DFT results

* Ir, (311) face, 13.9 Å thick film: PET-MAD-S 1.6 (machine-learned potential) surface energy per unit area 2.9 J/m²
* Ca2Ta2O7 (Fd-3m), Na substituting for Ca, 1 in 8: r2SCANh computed largest eigenvalue gap in the neighborhood of the Fermi level 2.983 eV, computed electronic gap between occupied and empty levels 0.901 eV, total spin magnetic moment of the cell 1 μ_B, maximum local spin moment 0.454 μ_B
* tetragonal Ba5Sr4 (I4/mmm, no. 139), neutral barium vacancy (V(Ba)) (next to 8 Ba), supercell size: 27 atoms: DFT (r2SCAN) mean radial displacement of the defect's first coordination shell (positive outward) -0.133 Å, maximum host-atom displacement 0.203 Å
* HfMo3S4Te2Se2 (Cm): MS1 average DOS within approximately ±0.4 eV of the Fermi level 0.377 states/eV per atom
* tetragonal Sc4RuIr3 (I4/mmm, no. 139), niobium incorporated on the scandium sublattice (Nb(Sc)), 1-in-16 replacement: N12 (remark: doubtful: it includes the strain energy of another functional's geometry) substitutional energy 0.6 eV
* tetragonal ScHfCo2 (P4/mmm, no. 123): PET-OMat-S (machine-learned potential) (remark: without LO-TO splitting) highest phonon wavenumber at q = 0 (without LO–TO splitting) 257 cm-1
* rhombohedral ScHf2Fe9 (R-3m, no. 166): TM (remark: doubtful) average DOS within approximately ±0.4 eV of the Fermi level 1.101 states/eV per atom, degree of spin polarisation around E_F -5.03 %, maximum local spin moment 2.195 μ_B
* hexagonal Cs2AgAuTe2 (P-6m2, no. 187), (11-20) face, 4.7 Å thick film: TASK ionization potential 3.6 eV
* orthorhombic MgOsO4 (Cmmm, no. 65), (010) face, 6.5 Å thick film: MS-B86bl surface energy per unit area 0.5 J/m²
* rhombohedral CoNi2Al4 (R-3m, no. 166), (0001) face, 12.9 Å thick film: vdW-DF-cx computed E_g 0.0 eV
* Ta7Mo (Im-3m), neutral Ta vacancy (next to 8 Ta), 32-atom cell, Ta-rich: PET-OMat-S (machine-learned potential) energy of formation 2.6 eV
* SnZnSSe, gallium incorporated on the zinc sublattice (Ga(Zn)) in a sheet, 1-in-9 replacement: AM05 (remark: doubtful) vacuum work function 3.8 eV